Computed values

When N_O in amorphous In-Ga-Zn-O (In:Ga:Zn = 1:4:1) (Ga–O bond distances of 1.85, 1.91 and 2.01 Å at this oxygen site before the defect is introduced) is calculated with r2SCAN meta-GGA (remark: a learned potential made the glass; not checked against measurements, and a related check on crystals missed; a single hole may be bound too weakly; one site in one model; includes a lasting rearrangement of the glass), the effective correlation energy U is -0.35 eV.